DFT results

| compound | space group | system | method | remark | result |
|---|---|---|---|---|---|
| gas-phase silylation reaction BCl3 + SiH4 → BCl2SiH3 + HCl | - | - | ωB97M-V//ωB97X-D3(BJ) | - | Eckart tunneling factor at the highest transition state (100 °C) 1.8; Eckart tunneling factor at the highest transition state (200 °C) 1.4; Eckart tunneling factor at the highest transition state (300 °C) 1.3; Eckart tunneling factor at the highest transition state (400 °C) 1.2 |
| In1 P1 | - | Hf_In center, defect charge +1, carrier-phonon scattering not included | PBEsol (partly with r2SCAN force constants) + T-matrix and Boltzmann transport | the same calculation in r2SCAN missed its lab check on dopants that give free carriers; the defect's scattering is probably a little low | threshold defect concentration (lowering the lattice thermal conductivity at 300 K by 10%) 4.7e+18 cm⁻³; threshold defect concentration (lowering the lattice thermal conductivity at 300 K by 50%) 7.6e+19 cm⁻³ |
| removal of one bromine atom from an isolated GaH2Br molecule to leave GaH2 | - | - | r2SCAN-D4//ωB97X-D3(BJ) | not checked against measurements | bond dissociation energy at 0 K 3.98 eV |
| zinc-blende InAs | F-43m | Ti on In's site, charge +1, no free-carrier scattering, 1e20 defects/cm³ | HSE06 (partly with r2SCAN force constants) + T-matrix and Boltzmann transport | the same calculation in r2SCAN missed its lab check on dopants that give free carriers; the defect's scattering is probably a little low | mean phonon-defect scattering rate (0.5 THz) 0.11 ns⁻¹; mean phonon-defect scattering rate (1 THz) 3.1 ns⁻¹; mean phonon-defect scattering rate (1.5 THz) 24 ns⁻¹; mean phonon-defect scattering rate (2 THz) 64 ns⁻¹ |
| W (110), bare | - | NH3 adsorbed on a full inhibitor layer of butanethiol (bound by BuSH → C4H9* + S* + ½ H2; 2.7 per nm²), 1.48 nm² supercell | r2SCAN+rVV10 | this method missed its lab check on layers' densities and losses; includes a rearrangement of the surface | molecular adsorption energy (negative if bound) -0.36 eV |
| amorphous HfO2 with 6.7 OH per nm² | - | reaction [C2F3O2]* + HfCp(NMe2)3 → NMe2* + [C2F3O2]Hf(C5H5)(NMe2)2* (HfCp(NMe2)3 = (cyclopentadienyl)tris(dimethylamido)hafnium) at a full inhibitor layer of CF3COOH (bound by CF3COOH + OH* → C2O2F3* + H2O; 4.2 per nm²), 1.19 nm² cell | HSE06-D3(BJ)//r2SCAN+rVV10 | not checked against measurements; an unconfirmed saddle; one patch of a glass that a learned potential made | transition-state energy (relative to the separated reactants) 0.86 eV; activation barrier (from the adsorbed state) 1.46 eV |
| amorphous In-Ga-Zn-O (In:Ga:Zn = 2:1:2) | - | Zn atom (bonded to 4 O; 3.57 Å from the defect) at an O vacancy (charge +2; the missing O was bonded to 1 In and 2 Ga; nearest metals Ga at 2.6 Å, In at 2.7 Å, Ga at 2.8 Å, Zn at 3.3 Å and Ga at 3.3 Å) | HSE06 on r2SCAN geometries | such values missed their lab check; a learned potential made the glass | quadrupole coupling C_Q of ⁶⁷Zn -11.2 MHz |
| bixbyite In2O3 | - | (F_O + N_O) complex, charge +1, spin 1/2, about C1 symmetry, nucleus: F with 4 In at 2.28 to 2.37 Å, part of the defect, 2.72 Å from the atom with the most spin | PBEsol on HSE06 geometries | - | net spin on the atom (in its Voronoi cell) 0.015 electrons |
| SiCl3I on Si-terminated MnP-type RhSi(011), axes b < a < c | - | - | optB88-vdW//rev-vdW-DF2 | the same calculation in rev-vdW-DF2 missed its lab check | adsorption energy (negative if bound) -0.76 eV; formation energy (against HCl(g), SiH4(g), HI(g) and H2(g)) -3.85 eV |
| Cu2O(100) with 5.6 bridging OH per nm² (a model of copper's native oxide) | - | reaction [C2H5O]* + HfCl4 → Cl* + [C2H5O]HfCl3 at a full inhibitor layer of ethanol (bound by EtOH + OH* → C2H5O* + H2O; 5.6 per nm²), less one molecule per cell,, 1.43 nm² cell, gas at 10 Pa | transition-state theory on r2SCAN+rVV10 | not checked against measurements; from a constrained structure, not a true saddle; with estimated vibrations | Arrhenius activation energy of the reaction from the adsorbed state (250 °C) 0.79 eV; log10 of the prefactor of the reaction from the adsorbed state in s⁻¹ (250 °C) 13.1; log10 of the rate constant of the reaction from the adsorbed state in s⁻¹ (250 °C) 5.5; log10 of the reaction probability per collision (250 °C) -2.2 |
| Ru(0001)/P21/c-ZrO2(001)/Ru(0001) heterostructure in short circuit | - | 8 cation planes thick, clamped to the polar phase's lattice, twofold axis a along the polar phase's long axis, hcp Ru strained to fit the film, abrupt single-domain model | r2SCAN+rVV10 | not checked against measurements; the electrode is strained by up to 5.5% | energy relative to the same capacitor with a polar film -21 meV per formula unit; part of the energy relative to the polar capacitor that comes from the two interfaces and the field 0.09 J/m² |
| SiF4 on Ir(211) | - | - | detailed balance with unit sticking on optB88-vdW//rev-vdW-DF2 | the same calculation in rev-vdW-DF2 missed its lab check on binding energies | log10 of the desorption rate constant in s⁻¹ (200 °C) 11.8; log10 of the desorption rate constant in s⁻¹ (300 °C) 12.2; log10 of the desorption rate constant in s⁻¹ (400 °C) 12.4 |
| reaction TiCpCl* → TiCl* + (Cp)* on Si-terminated C49-TiSi2(021) (axes a < c < b) | - | - | rev-vdW-DF2 | the barrier may be far too high, as the path may not begin at the reactant's lowest pose; DFT didn't follow the whole path | Ti-C distance in the transition state (breaking bond) 3.35 Å; magnitude of the transition state's imaginary frequency (rigid slab) 24 cm-1; net Bader charge on the adsorbate in the transition state 0.31 e; zero-point correction to the forward barrier -0.08 eV |
| a-WO3 with 4.1 OH/nm² (W native oxide model) | - | reaction C4H9S* → C4H8 + S* + H* at a full inhibitor layer of butanethiol (bound by BuSH + OH* → C4H9S* + H2O; 4.1 per nm²), 1.46 nm² supercell | transition-state theory on r2SCAN+rVV10 | this method missed its lab check on layers' densities and losses; one patch of a glass that a learned potential made; the loss may only thin the layer | log10 of the net rate per site in s⁻¹, ignoring competing reactions (150 °C) -7.0; log10 of the net rate per site in s⁻¹, ignoring competing reactions (250 °C) -3.2; log10 of the net rate per site in s⁻¹, ignoring competing reactions (350 °C) -0.7; log10 of the net rate per site in s⁻¹, ignoring competing reactions (450 °C) 1.2 |
| amorphous SiO2 film surface with an areal OH density of 4.1/nm² | - | reaction O-H* + Ru(acac)2(CO)2 → O-Ru(acac)(CO)2* + Hacac (Ru(acac)2(CO)2 = bis(acetylacetonato)dicarbonylruthenium), 1.45 nm² supercell | HSE06-D3(BJ)//r2SCAN+rVV10 | r2SCAN+rVV10 missed its lab check on barriers; an approximate top, which may be no true saddle; crowded by its periodic images; one patch of a glass that a learned potential made; the saddle may be that of another motion; the slab has a lower form | activation barrier (from the adsorbed state) 0.98 eV; transition-state energy (relative to the separated reactants) -0.40 eV |
| gaseous tert-butanol (tBuOH) | - | C atom (bonded to O and 3 C), isolated molecule | r2SCAN+rVV10 | - | bond length C-O 1.44 Å; shortest bond length C-C 1.52 Å; longest bond length C-C 1.53 Å |
| Cu (111), bare | - | reaction Ru(EtCp)2 → C14H17Ru* + H* (by C-H scission; Ru(EtCp)2 = bis(ethylcyclopentadienyl)ruthenium) at a full inhibitor layer of trichloro(propyl)silane (bound by Si(nPr)Cl3 → SiC3H7Cl2* + Cl*; 2.0 per nm²), less one molecule per cell,, 1.48 nm² supercell | optB88-vdW//r2SCAN+rVV10 | not checked against measurements; an unconfirmed saddle; the inhibitors move aside, over an unknown barrier | transition-state energy (relative to the separated reactants) -0.01 eV; activation barrier (from the adsorbed state) 1.38 eV; shift of the transition-state energy by the inhibitor (inhibited less uninhibited surface, each at its best site) -0.18 eV |
| one Al atom on suspended single-layer 1H-WSe2 with two vertically aligned Se vacancies, one per face | - | - | rev-vdW-DF2 on r2SCAN+rVV10 geometries | the same calculation in r2SCAN+rVV10 missed its lab check | binding energy (at its deepest site, against the free atom, positive if bound) 1.89 eV; energy relative to the free atom (at the transition state for passing through) -0.06 eV; energy relative to an adatom on the pristine sheet (at its deepest site) -1.00 eV; energy relative to an adatom on the pristine sheet (at the transition state for passing through) 0.83 eV |
| acetylacetone (enol) adsorbed on bare Si(100), with buckled dimers (p(2×2)) | - | coverage 0.85 per nm², intact | RPBE-D3//r2SCAN+rVV10 | the same calculation in r2SCAN+rVV10 missed its lab check; at best metastable, as a reacted form is lower in r2SCAN+rVV10 | adsorption energy (negative if bound) -1.89 eV |
| Xe–La pair (neutral atoms, isolated) | - | lowest-energy state found, separate α and β spatial orbitals | scalar-relativistic r2SCAN | - | net number of unpaired spins (0.35 Å apart) 1; net number of unpaired spins (0.4 Å apart) 1; net number of unpaired spins (0.45 Å apart) 1; net number of unpaired spins (0.5 Å apart) 1; net number of unpaired spins (0.6 Å apart) 1; net number of unpaired spins (0.8 Å apart) 5 |
| Ru(cymene)(chd) adsorbed on Ru(0001) precovered with 5.7 NH per nm² | - | 1.59 nm² cell, chd: 1,3-cyclohexadiene, cymene: p-cymene | r2SCAN+rVV10//rev-vdW-DF2 | the same calculation in rev-vdW-DF2 missed its lab check on clean surfaces; it binds differently on the clean surface | change in adsorption energy from the clean surface (positive if weaker) 0.96 eV |
| reaction 3 Ir(CH2CHCH2)3(g) + 5 SiH3N(CH3)2(g) → Ir3Si5(s) + 32/3 CH3CHCH2(g) + 5 HCN(g) + 21/2 H2(g) | - | - | ωB97M(2) with measured sublimation enthalpies and rev-vdW-DF2's formation energy of the solid | the same calculation in ωB97M-V missed its lab check | reaction enthalpy at 298 K 0.78 eV |
| V_O defect in amorphous Ga-Zn oxide, Ga/Zn = 2/1 | - | N = 168 atoms, sample 5, E_F − E_CBM = 0, with respect to ½O2 | HISS | a learned potential made the glass; not checked against measurements; a lower path may be missing | lowest formation energy plus long-range migration barrier (charge +2) 6.05 eV |
| the reaction HCN* → CH* + N* on Si-terminated NbSi2(10-12) | - | - | harmonic transition-state theory on r2SCAN+rVV10//rev-vdW-DF2 | the same calculation in rev-vdW-DF2 missed its lab check on barriers; the barrier may be far too high, as the path may not begin at the reactant's lowest pose | log10 of the forward rate constant in s⁻¹ (200 °C) 2.8; log10 of the forward rate constant in s⁻¹ (300 °C) 4.7; log10 of the forward rate constant in s⁻¹ (400 °C) 6.0; log10 of the reaction probability per collision from the gas (300 °C) 0.0 |